DFT results

Formula, Symmetry, System, Theory, Remark, Formation energy [eV]
Ge4Si3, Cm, "neutral Ge-on-Si antisite defect (site 6 of 6), 42-atom cell, Ge-rich", LDA, doubtful: it includes the strain energy of another functional's geometry, -0.03
Pb4SnS2Te3, C2/m, "neutral Sn-on-Te antisite defect (site 1 of 2), 30-atom cell, from the pure elements", SCAN, doubtful: it includes the strain energy of another functional's geometry, 1.93
sodium orthostannate, P-1, "neutral Sn vacancy, 36-atom cell, from the pure elements", MACE-MPA-0 (machine-learned potential), -, 9.90
GaAl2N3, R3, "neutral Al vacancy (site 1 of 2), 48-atom cell, from the pure elements", PET-OMat-S (machine-learned potential), -, 9.32
LiSbSn2O6, R3, "neutral Li-on-Sn antisite defect (site 1 of 2), 30-atom cell, from the pure elements", PET-OMat-S (machine-learned potential), -, -0.55
IGZO, R3m, "neutral native In interstitial, under +0.8% of biaxial strain in the (0001) plane (on the ordered crystal's own axes), 28-atom cell, from the pure elements", PBE, -, 4.98
NbReSi, P31m, "neutral Re vacancy, 27-atom cell, from the pure elements", PBEsol, -, 0.85
MgZnO2, R-3m, "neutral F interstitial, 28-atom cell, from the pure elements", PBE+D3(BJ), doubtful: it includes the strain energy of another functional's geometry, 2.09
Nb2Si3C5, Cm, "neutral Si vacancy (site 2 of 2), 30-atom cell, from the pure elements", r2SCAN+rVV10, -, 1.65
hafnium carbide, P6_3mc, "neutral Hf vacancy (site 1 of 2), 32-atom cell, C-rich", PET-OMat-S (machine-learned potential), doubtful: it relaxed to a cell whose proportions differ from the given one's by over 8%, 7.26
GeSi3, Pmm2, "neutral Si interstitial, under +1% of biaxial strain in the (100) plane ({110} on the underlying cubic axes), 32-atom cell, Si-rich", rev-vdW-DF2, doubtful: it includes the strain energy of another functional's geometry, 3.86
YSc2In2N5, R-3m, "neutral Cu in an interstitial position, 30-atom cell, from the pure elements", SevenNet-l3i5+D3(BJ) (machine-learned potential), -, 3.83
In2AlGaAs3Sb, Pm, "neutral In-on-As antisite (next to 2 Al, 1 Ga and 1 In), 32-atom cell, from the pure elements", PBEsol, -, 2.27
Li5CuO2S, P4/mmm, "neutral Li-on-Cu antisite defect, 36-atom cell, from the pure elements", PBE, -, -1.54
gallium selenide, -, "neutral Se vacancy in a sheet, 36-atom cell, Ga-rich", PET-OMat-S (machine-learned potential), -, 1.46
fluorite-type cobalt disilicide, Fm-3m, "neutral Co vacancy, 24-atom cell, Co-rich", PBEsol, doubtful: it includes the strain energy of another functional's geometry, 2.79
Mo4SSe7, P3m1, "neutral H interstitial, 36-atom cell, from the pure elements", LDA, doubtful: it includes the strain energy of another functional's geometry, 0.85
Cd4Hg2S3Se3, P1, "neutral Se vacancy (next to 3 Cd and 1 Hg), 24-atom cell, from the pure elements", PBEsol, -, 2.02
ordered SnSSe0.5Te0.5, P3m1, "neutral native S interstitial, 24-atom cell, from the pure elements", PET-MAD-S 1.6 (machine-learned potential), doubtful: it includes the strain energy of another functional's geometry, 0.65
ordered Ge0.75Sn0.25, P3m1, "neutral Sn vacancy (site 2 of 2), 32-atom cell, Ge-rich", RPBE, doubtful: it includes the strain energy of another functional's geometry, -0.01
Ge9Si5, Cm, "neutral Si-on-Ge antisite defect (site 7 of 9), 42-atom cell, Ge-rich", RPBE, doubtful: it includes the strain energy of another functional's geometry, -0.27
Hf2Ti2NbN5, R3m, "neutral N vacancy (site 1 of 5), 40-atom cell, from the pure elements", r2SCAN, -, 3.14
spinel cadmium stannate, -, "neutral Sn vacancy, 28-atom cell, from the pure elements", MACE-MPA-0+D3(BJ) (machine-learned potential), -, 9.68
Ge2STe, Pm, "neutral Te vacancy, 32-atom cell, from the pure elements", PET-OMat-S (machine-learned potential), -, 1.29